Computed values

At the GFN1-xTB (tight binding) level, a substitutional Sb impurity at the Si site (SbSi) in hexagonal Ge3Si in P-6m2 (doped with 12.5% antimony) shows a calculated occupied-unoccupied gap of 0.000 eV.
According to DFT-PBEsol, TaNbAsP in Imm2 has a formation enthalpy of -0.87 eV per atom.
According to DFT-PBEsol, monoclinic Hg2ZnTe3 in C2 (remark: doubtful: the gap is so narrow that the bands may be inverted) has a harmonic average of the effective mass of holes over crystal directions of 0.406 mₑ.
At the PET-OMat-S (machine-learned potential) level, a (10-10) slab of wurtzite indium(III) phosphide in P6_3mc (7.3 Å thick film) shows a specific surface energy of 0.50 J m-2. Measurements on InP (F-43m) find a surface energy of 0.86 J/m² (single crystal, (110) face, indentation bend fracture).